Computed values

Formula; Space group; System; Method; Remark; Specific surface energy [J m-2]
monoclinic Ti₆Sr₂O₁₃; C2/m, #12; (201) slab; r2SCAN; may be polar; 0.99
cubic potassium trithioantimonate(III); P2₁3, #198; (100) slab; r2SCAN+rVV10; -; 0.33